First-principles data

trigonal CdHgSeTe (#156) / PBEsol / volume per atom 32 A^3/atom